Relaxed structures from a DFT study of a free-standing 1.2 nm thick (10-10) film of NbSi2 (P6222); 17 atomic layers, both faces Si-terminated and cut 0.66 Å above the next Si layer

They can include metastable forms, forms that only their symmetry keeps from distorting, and reference structures, such as a clean host or a free molecule. Many lattices were held, and may come from another functional.

A film (8 Nb and 18 Si atoms), relaxed in PBEsol:
26
Lattice="4.8062 0 0 0 6.5891 0 0 0 26.2" pbc="T T F"
Si 1.323 3.061 7.848
Si 3.484 5.724 7.848
Si 0 1.098 8.349
Nb 3.633 3.316 8.959
Nb 1.173 5.47 8.959
Si 2.403 1.098 9.67
Si 1.263 3.292 10.4
Si 3.544 5.493 10.4
Nb 0 1.098 11.066
Si 3.556 3.282 11.668
Si 1.25 5.504 11.668
Si 2.403 1.098 12.361
Nb 1.202 3.317 13.1
Nb 3.605 5.469 13.1
Si 0 1.098 13.839
Si 3.653 3.282 14.532
Si 1.153 5.504 14.532
Nb 2.403 1.098 15.134
Si 1.14 3.292 15.8
Si 3.666 5.493 15.8
Si 0 1.098 16.53
Nb 3.576 3.316 17.241
Nb 1.23 5.47 17.241
Si 2.403 1.098 17.851
Si 1.081 3.061 18.352
Si 3.726 5.724 18.352

A film (8 Nb and 18 Si atoms), relaxed in r2SCAN:
26
Lattice="4.8062 0 0 0 6.5891 0 0 0 26.2" pbc="T T F"
Si 1.317 3.037 7.817
Si 3.489 5.749 7.817
Si 0 1.098 8.334
Nb 3.628 3.32 8.933
Nb 1.178 5.465 8.933
Si 2.403 1.098 9.646
Si 1.265 3.288 10.378
Si 3.541 5.497 10.378
Nb 0 1.098 11.059
Si 3.544 3.282 11.647
Si 1.262 5.504 11.647
Si 2.403 1.098 12.352
Nb 1.202 3.322 13.1
Nb 3.605 5.464 13.1
Si 0 1.098 13.848
Si 3.665 3.282 14.553
Si 1.141 5.504 14.553
Nb 2.403 1.098 15.141
Si 1.138 3.288 15.822
Si 3.669 5.497 15.822
Si 0 1.098 16.554
Nb 3.582 3.32 17.267
Nb 1.225 5.465 17.267
Si 2.403 1.098 17.866
Si 1.086 3.037 18.383
Si 3.721 5.749 18.383
